{"compound": "Be8PO7", "space_group": "Cm", "system": "far pair", "method": "HLE17", "remark": "doubtful: the run may have ended in a false, metastable or unconverged electronic or spin state", "cell spin magnetic moment [Bohr magnetons]": 2.001, "maximum local spin moment [Bohr magnetons]": 0.394}
{"compound": "PoSe₃", "space_group": "No. 229", "method": "HSE06 hybrid DFT", "average DOS within approximately ±0.4 eV of the Fermi level [states/eV per atom]": 0.537, "highest Γ-point phonon frequency of the simulation cell [1/cm]": 159.6}